With PBEsol, we obtain for the (10-10) facet of hexagonal In (space group P63/mmc) (5.8 Å thick) a density of states within about 0.2 eV of the Fermi energy of 0.515 states/eV per atom.

Calculations on the (100) facet of orthorhombic Co3Pd (space group Imm2) (3.9 Å thick) with PBEsol yield a density of states within about 0.2 eV of the Fermi energy of 1.173 states/eV per atom, a near-EF spin polarization of -71.54 % and a maximum local spin moment of 1.997 μB.

With PBE, we obtain for the (10-10) surface of MgAg (space group R-3m) (5.2 Å film) (remark: doubtful) a density of states within about 0.2 eV of the Fermi energy of 0.418 states/eV per atom.

With LDA, we obtain for the (111) surface of Co (space group Fm-3m) (10.1 Å film) a density of states within about 0.2 eV of the Fermi energy of 1.205 states/eV per atom, a near-EF spin polarization of -72.39 % and a maximum local spin moment of 1.724 μB.

With PBE, we obtain for rock salt HfN (space group Fm-3m) a density of states within about 0.2 eV of the Fermi energy of 0.299 states/eV per atom and a mean Fermi velocity ⟨vF⟩ of 11.03 10⁵ m/s.

Calculations on Pd with PBEsol yield a density of states within about 0.2 eV of the Fermi energy of 2.130 states/eV per atom and a mean Fermi velocity ⟨vF⟩ of 2.960 10⁵ m/s.

Calculations on the (111) facet of L12 Fe3Ge (4.2 Å thick) with PBE yield a density of states within about 0.2 eV of the Fermi energy of 1.065 states/eV per atom, a near-EF spin polarization of -51.78 % and a maximum local spin moment of 2.325 μB.

With PBE, we obtain for orthorhombic TiNbMo2 (space group Imm2) a density of states within about 0.2 eV of the Fermi energy of 0.841 states/eV per atom and a mean Fermi velocity ⟨vF⟩ of 4.380 10⁵ m/s.